Formula & Functional & Remark & Energy change on adsorbing an isolated atom on the surface (negative if bound) [eV] \\
\hline
a single Bi adatom on Ru(0001) & GGA-PBEsol & the same calculation in r2SCAN+rVV10 missed its lab check on metal adatoms & -4.575 \\
isolated gold adatom on the (111) surface of iridium subjected to 1.5% tensile biaxial strain & GGA-PBEsol & the same calculation in r2SCAN+rVV10 missed its lab check on metal adatoms & -3.423 \\
Na adatom on Pt(100) & RPBE & the same calculation in r2SCAN+rVV10 missed its lab check on metal adatoms & -2.764 \\
single Cu adatom on Al(111) with Si in a quarter of its top layer & GGA-PBEsol & the same calculation in r2SCAN+rVV10 missed its lab check on metal adatoms; the adatom is metastable, as it's lower once it enters or rearranges the surface; it's partly embedded in the top layer; the added element's arrangement is assumed & -3.537 \\
a single Au adatom on bare GaAs(110) & GGA-PBEsol & the same calculation in r2SCAN+rVV10 missed its lab check on metal adatoms & -2.506 \\
Re/1T-ZrS2 monolayer (single adatom) & rev-vdW-DF2 & the same calculation in r2SCAN+rVV10 missed its lab check on metal adatoms & -4.793 \\
individual tantalum atom adsorbed on the (100) surface of copper under an equibiaxial compressive strain of 3% & GGA-PBEsol & the same calculation in r2SCAN+rVV10 missed its lab check on metal adatoms; functionals disagree on its spin & -5.209 \\